Within r2SCAN+rVV10, Ca substituting for Sr in Sr₃Ni₄Sb₄ [No. 121] (site fraction 1/9) is found to have a substitutional energy of 0.02 eV.

Within DFT (PBEsol), the (110) surface of beta-RbCrCl3 [C2/m] (12.0 Å film) (remark: not the ground state) is found to have a largest atomic spin magnetic moment of 3.465 μ_B.

MgLaCuAsP [No. 8] was studied in DFT (r2SCAN), where its hole conductivity effective mass (directional harmonic mean) equals 0.403 m0 and its ΔH_mix relative to MgLaCuP₂ (P3m1) and MgLaCuAs₂ (P3m1) equals 4.816 meV per atom.

Within r2SCAN+SOC, a (10-10) slab of TaReSi [No. 189] (t_film = 17.8 Å) is found to have a surface energy σ of 2.61 J m⁻².

Within DFT (PBEsol), Fe substituting for Ti in Ti2Ag [I4/mmm] (1 in 18) is found to have a N(E) within ~0.4 eV of EF of 0.876 states/eV per atom, a spin polarization near EF of -1.28 %, a net spin magnetisation per cell of 3.167 μ_B and a largest atomic spin magnetic moment of 2.383 μ_B.

Hg substituting for Cu in stannite-type CZTS (site fraction 1/8) was studied in SevenNet-l3i5+D3(BJ) (machine-learned potential), where its substitutional energy equals 0.69 eV.

A neutral Ta vacancy in TaMoIr2 [P4/mmm] (32-atom cell) was studied in DFT (r2SCAN), where its average nearest-neighbor outward relaxation at the defect site equals -0.058 angstrom and its largest displacement of a host atom equals 0.178 angstrom.

Within SevenNet-l3i5 (machine-learned potential), a neutral Si-site vacancy (site 2 of 3) in Ca₂IrPt₃Si₄ [No. 115] (pure-element reservoirs, 30-atom supercell) is found to have a formation enthalpy of 1.03 eV.

V3Mo2Al [P4/mmm] was studied in SevenNet-l3i5 (machine-learned potential), where its volume equals 14.6 Å3/atom.

A (111) slab of Cs₂ThCl₆ [No. 225] (t_film = 6.2 Å) was studied in r2SCAN+rVV10, where its ionization potential equals 7.40 eV.

A (110) slab of Sn₅SSe₄ [No. 139] (t_film = 11.8 Å) was studied in HISS, where its calculated Eg^dir equals 1.242 eV.

NiCl2 [P63mc] was studied in TASK, where its largest atomic spin magnetic moment equals 1.595 μ_B. In experiments on NiCl2 (CdCl2 type, R-3m), the ordered moment is 2.11 μB (for Ni).

Zr₂VSe₆ [No. 12] was studied in r2SCAN+D3(BJ), where its net spin moment equals 0.13 μB per atom.

NbCo₄Ag [No. 216] was studied in rMGGAC, where its net spin moment equals 0.96 μB per atom.

LiHg2GaTe4 [I-42m] was studied in WC (remark: doubtful: it includes the strain energy of another functional's geometry), where its formation energy equals -0.34 eV per atom.

A neutral As-site vacancy in GaAsS₃Se [No. 1] (periodic cell with 36 atoms) was studied in ωB97X, where its calculated HOMO-LUMO gap equals 6.147 eV, its net spin magnetisation per cell equals 1 μ_B and its largest atomic spin magnetic moment equals 0.363 μ_B.